First-principles data

compound  symmetry  system  theory  remark  result
RbLi2F3(100) surface  I4/mmm, #139  3.9 Å film  r2SCAN  -  CBM depth below vacuum 0.60 eV
Sc2Pt2Ga(100) surface  Immm, #71  8.5 Å film  mBEEF  doubtful: it includes the strain energy of another functional's geometry  E_surf 1.62 J m⁻²
ZrTa2Al4  I4/mmm  neutral Ta vacancy, 28-atom cell  r2SCAN  -  average nearest-neighbor outward relaxation at the defect site -0.042 Å; greatest distance moved by any host atom 0.070 Å
Ca2AuCuP2  P-6m2, #187  neutral P vacancy (V_P) (next to 3 Cu), 24-atom cell  rev-vdW-DF2  -  density of states N(E) averaged over approximately EF ± 0.4 eV 0.329 states/eV per atom
CaPb2SnTe4  P2/m, #10  -  AM05  doubtful: it includes the strain energy of another functional's geometry  formation energy per atom -0.64 eV per atom
Mg13Ag2  P-1, #2  Cd-on-Ag substitution (Cd_Ag), 1 in 6  PBEsol  doubtful: the k-mesh, or the interpolation on it, may be too coarse  ΔE_sub 0.19 eV
WPt14Pd  P4/mmm  neutral Pt vacancy (site 5 of 5), 32-atom cell, from the pure elements  PET-OMat-S (machine-learned potential)  -  E_f 1.09 eV
Pb4Sn3S6Se  Cm, #8  neutral Pb vacancy (V_Pb) (site 1 of 4), 42-atom cell, from the pure elements  rev-vdW-DF2  doubtful: it includes the strain energy of another functional's geometry  E_f 1.57 eV
W3CrB4  P1, #1  -  HSE06  -  density of states N(E) averaged over approximately EF ± 0.4 eV 0.299 states/eV per atom
HfTiS2Se2  Pm  sheet, 2 layers  HSE06+D3  -  CBM depth below vacuum 5.37 eV
NaLiZnO2  C2/m, #12  -  r2SCAN  -  CBM effective mass 0.39 m_0
ordered MgIn4.5Ga0.5  P4/mmm, #123  neutral In vacancy (V_In) (site 3 of 4), 24-atom cell, from the pure elements  HSE06  doubtful: it includes the strain energy of another functional's geometry  E_f 0.39 eV
Ca2RhGeSn(010) surface  C2/m, #12  4.4 Å film  r2SCAN  -  vacuum work function 3.28 eV
AlMnYS4  Imma, no. 74  neutral yttrium on the manganese site, 28 atoms/cell  HSE06  not the ground state  net μ_spin per cell 14.19 μ_B; largest local magnetic moment (spin contribution) 4.501 μ_B
211 MAX phase Ti2AlC  -  Co-on-Ti substitution (Co_Ti), 1 in 16  HSE06  -  ΔE_sub 3.25 eV
Pd15AuSn4  P4/mmm, #123  neutral Pd vacancy (V_Pd) (site 1 of 6), 40-atom cell, from the pure elements  PBEsol  -  E_f 1.34 eV